Crystal & Symmetry & Theory & one-dimensional r.m.s. amplitude of vibration of silver atoms at 0 K [Å] & one-dimensional r.m.s. amplitude of vibration of copper atoms at 0 K [Å] & one-dimensional r.m.s. amplitude of vibration of cadmium atoms at 0 K [Å] & one-dimensional r.m.s. amplitude of vibration of germanium atoms at 0 K [Å] & one-dimensional r.m.s. amplitude of vibration of selenium atoms at 0 K [Å] \\
\hline
AgCuCdGeSe4 & I-4 & r2SCAN+rVV10 & 0.056 & 0.056 & 0.049 & 0.042 & 0.046 \\